First-principles data

Calculations on Ru3WO8 (space group Immm) with PET-OMAD-S (machine-learned potential) (remark: doubtful: the cell and its end members may not have kept one structure) yield a mixing energy relative to RuO₂ and WO₂ in the P42/mnm structure of -53.12 meV per atom.